First-principles data

We ran r2SCAN+U on Ba2CoTeO6 (C2/m, no. 12) and found that its sizes of spin moments (with spin-orbit coupling, Co) is 2.59 μB.
We ran DFT (r2SCAN) on Li8TaO6 (P-1, no. 2) and found that its sizes of spin moments (with spin-orbit coupling, Ta) is 0.37 μB.
We ran r2SCAN+rVV10 on KPuSe4 (P4/nbm) and found that its sizes of spin moments (with spin-orbit coupling, Pu) is 4.64 μB.
We ran DFT (r2SCAN) on Gd3Bi5O12 (I-43m, no. 217) and found that its sizes of spin moments (with spin-orbit coupling, Gd) is 6.83 μB and its net spin moment (with spin-orbit coupling) is 6.97 μB per formula unit.
We ran DFT (r2SCAN) on SrAg2PuF8 (Pmmm, no. 47) and found that its sizes of spin moments (with spin-orbit coupling, Pu) is 3.41 μB.
When CaUP2 (R-3m, no. 166) is calculated with DFT (r2SCAN), the sizes of spin moments (with spin-orbit coupling, U) is 1.77 μB.
We ran DFT (r2SCAN) on SrScTiPt2 (I-4m2, no. 119) and found that its sizes of spin moments (with spin-orbit coupling, Ti) is 0.37 μB.
We ran DFT (r2SCAN) on Ni3AuC (Pm-3m, no. 221) and found that its sizes of spin moments (with spin-orbit coupling, Ni) is 0.27 μB and its net spin moment (with spin-orbit coupling) is 0.93 μB per formula unit.